DFT results

LDA predicts that BaSnTe2 in P4/mmm (remark: doubtful: the cell and its end members may not have kept one structure) has an enthalpy of mixing ΔH_mix from the Fm-3m end members SnTe and BaTe of 102.5 meV per atom.